Crystal; Symmetry; System; Method; Remark; Result
IrAg₂F₆; P3̄1m; neutral interstitial O (Oᵢ), 27-atom cell, from the pure elements; DFT-LDA; doubtful: it includes the strain energy of another functional's geometry; E_form -1.24 eV
tavorite NiLiSO₄F; -; -; r2SCAN meta-GGA; -; maximum spin magnetic moment on a single atom 1.731 μB
Nb₂Ti₂CN₃; P4mm; S atom occupying a N lattice site (S_N) (site 3 of 3), 1 in 12; DFT (PBEsol); -; energy of substitution 3.20 eV
PbS; P63/mmc; Sn substituting for Pb, 1 in 18; MS0; doubtful: it includes the strain energy of another functional's geometry; energy of substitution 0.40 eV
Pt₃Ba₂; Cmce; -; BEEF-vdW; -; electronic density of states near the Fermi level (within about 0.2 eV) 0.330 states/eV per atom
LaCu2P2; P4/nmm; (100) surface, 6.3 Å film; HSE06 hybrid DFT; doubtful: it includes the strain energy of another functional's geometry; surface energy γ 0.91 J/m^2
MnP-type WP; Pnma; Cd atom occupying a W lattice site (Cd_W), 1 in 16; optB88-vdW; doubtful: it includes the strain energy of another functional's geometry; energy of substitution 2.18 eV
InFe₂Hf₃; P4/mmm; (101) surface, 11.7 Å film; optB86b-vdW; doubtful: it includes the strain energy of another functional's geometry; surface energy γ 2.23 J/m^2
HfPdAgAl; F-43m; (110) surface, 6.8 Å film; rev-vdW-DF2; -; surface energy γ 1.63 J/m^2
L21 GaCu₂Sc; -; (110) surface, 8.6 Å film; r2SCAN meta-GGA; -; electronic density of states near the Fermi level (within about 0.2 eV) 0.499 states/eV per atom
RhIrLa₆O₁₄; C2/m; -; DFT (PBEsol); doubtful; cell volume per atom 14.1 Å3/atom
VCsSe₂; C2/c; -; DFT (PBEsol); without LO-TO splitting; highest-frequency Γ mode without LO–TO splitting 358 cm⁻¹
Al₃RuTa₂; P6₃/mmc; (101̄0) surface, 8.8 Å film; DFT (PBEsol); -; electronic density of states near the Fermi level (within about 0.2 eV) 0.639 states/eV per atom
CoZr₄; Ibam; (110) surface, 10.9 Å film; DFT (PBEsol); -; surface energy γ 1.39 J/m^2
GaCu₄P₁₀; R3m; neutral Cu vacancy (V_Cu) (4-fold site), 30-atom cell, from the pure elements; HSE06 hybrid DFT; doubtful: it includes the strain energy of another functional's geometry; E_form 2.31 eV
Al₂InSb₃; Cc; -; r2SCAN+D3(BJ); -; cell volume per atom 30.7 Å3/atom
Ga₃ZnY; I4mm; (100) surface, 12.5 Å film; DFT (PBEsol); -; electronic density of states near the Fermi level (within about 0.2 eV) 0.275 states/eV per atom
CrCoO₄; Cmcm; -; DFT (PBEsol); -; formation enthalpy -1.52 eV atom⁻¹
chalcopyrite SnCdAs₂; -; Cu atom occupying a Cd lattice site (Cu_Cd), 1 in 8; DFT (PBEsol); -; energy of substitution 0.68 eV
AlZnTi₃; C2/c; -; HSE06 hybrid DFT; -; electronic density of states near the Fermi level (within about 0.4 eV) 0.644 states/eV per atom
ZnInScSe₃; Cmcm; -; r2SCAN meta-GGA; -; harmonic mean of the directional hole effective masses 0.787 m_e
Ba2Au7Bi; P-4m2; Pb substituting for Bi, 1 in 4; SevenNet-0 (machine-learned potential); -; energy of substitution 0.01 eV
Ga₂NiCa; Cmcm; (110) surface, 11.2 Å film; DFT (PBEsol); -; electronic density of states near the Fermi level (within about 0.2 eV) 0.511 states/eV per atom
SnIn₂Br₂I₂; P1̄; neutral Br self-interstitial (Brᵢ), 35-atom cell; DFT (PBEsol); -; "calculated largest gap near EF 1.282 eV; calculated energy gap between occupied and unoccupied states 0.000 eV"